| Compound | Space group | Theory | Debye characteristic temperature from elastic data [K] |
|---|---|---|---|
| NNi$_2$Ti$_6$ | #12 | DFT (PBEsol) | 455.8 |
| GaGe$_2$Y$_2$ | #12 | DFT (r2SCAN) | 331.2 |
| Ca3MgS2O2 | Cmmm | MACE-MPA-0 (machine-learned potential) | 551.0 |
| AlCsH$_6$KLi | #216 | SevenNet-0+D3(BJ) (machine-learned potential) | 331.4 |
| In$_2$LuNi | #63 | MACE-MPA-0 (machine-learned potential) | 218.7 |
| Ag$_5$Pt$_3$ | #65 | DFT (r2SCAN) | 218.3 |
| HfMoO$_5$ | #15 | CHGNet 0.3.0+D3(BJ) (machine-learned potential) | 265.4 |
| CuMoNi | #187 | DFT (PBEsol) | 482.4 |